First-principles data

r2SCAN predicts that a neutral nitrogen monovacancy (V_N) in La2AlN3 (space group C2/c) has a change in net magnetic moment per vacancy of 1 μB.